DFT results

crystal; symmetry; case; method; calculated gap at face [eV]
monoclinic Y3BiO3(100) surface; C2/m; O termination above YBi; r2SCAN meta-GGA; 0.00
wurtz-stannite Cu2CdSiS4(120) surface; -; CuS termination above CdS and S; r2SCAN meta-GGA; 1.44